Computed values

GGA-PBEsol run on BeZnSe2 (space group No. 115), neutral missing Zn atom, relative to the pure elements, supercell of 32 atoms (remark: doubtful) finished: ΔE_f = 3.11 eV
r2SCAN meta-GGA run on Ta3V3RhNi (space group R3) finished: polycrystalline shear wave velocity = 2.915 km s⁻¹, Debye temperature derived from elastic moduli = 394.8 K
rVV10 run on CuAsSe2 (space group No. 62), neutral Cu on the As site, relative to the pure elements, supercell of 32 atoms finished: ΔE_f = 0.24 eV
r2SCAN meta-GGA run on RhCoP (space group No. 129), (100) surface, 14.0-Å-thick slab finished: average DOS within approximately ±0.2 eV of the Fermi level = 0.840 states/eV per atom
r2SCAN+rVV10 run on TiNbSn4 (space group I4/mcm), neutral Nb-on-Sn antisite, 24-atom cell, from the pure elements (remark: doubtful: it includes the strain energy of another functional's geometry) finished: ΔE_f = 1.21 eV
HSE06 hybrid DFT run on Ti3In2, film with its surfaces parallel to the (10-11) planes, ≈8-Å-thick layer, film plane {411} in the underlying cubic frame, outermost In exchanged for Al finished: theoretical bandgap energy = 0.00 eV
GGA-PBEsol run on ordered AlP0.25As0.75 (space group No. 121), neutral Al on the P site, 64 atoms per supercell finished: total magnetization of the cell = 2 Bohr magnetons, maximum local spin moment = 0.324 Bohr magnetons
r2SCAN meta-GGA run on TiSiO4 (space group No. 113) finished: directional harmonic mean hole mass ⟨1/m_h*⟩⁻¹ = 1.847 m_e
HSE06 hybrid DFT run on Co2AlGe2, (0001) film, about 9 Å thick (on the ordered crystal's own axes), with Si for the outermost Ge (remark: doubtful) finished: work function φ = 5.13 eV
HSEsol run on MgNi2Si2 (space group I4/mmm), In substituting for Si, 1 in 10 finished: average DOS within approximately ±0.4 eV of the Fermi level = 0.374 states/eV per atom
MEAM (force field) run on TiV3 (space group Cmcm), (001) surface, 8.4 Å film finished: surface energy σ = 2.56 J m-2
PET-OMat-S (machine-learned potential) run on Zr2IrZn (space group No. 11), (001) surface, 12.2-Å-thick slab finished: surface energy σ = 1.79 J m-2
GGA-PBEsol run on Mg2HgZn2Te5 (space group No. 44), neutral Hg self-interstitial, relative to the pure elements, supercell of 30 atoms finished: ΔE_f = 1.13 eV
HSE06@PBE run on ordered Si0.5Ge0.5 (space group No. 8), (010) surface, d_slab = 3.9 Å, hydrogen termination finished: theoretical bandgap energy = 2.80 eV; vs lab value: Si0.5Ge0.5 (alloy, amorphous): optical gap = 1.43 eV (film, hydrogenated a-Si,Ge:H, about 50 at.% Ge, magnetron sputtered, Tauc plot)
HISS run on Al2SSe2 (space group Imm2), (010) surface, 11.3 Å film finished: ionisation energy = 7.47 eV
r2SCAN meta-GGA run on Pt8In (space group I4/mmm) finished: average DOS within approximately ±0.2 eV of the Fermi level = 0.933 states/eV per atom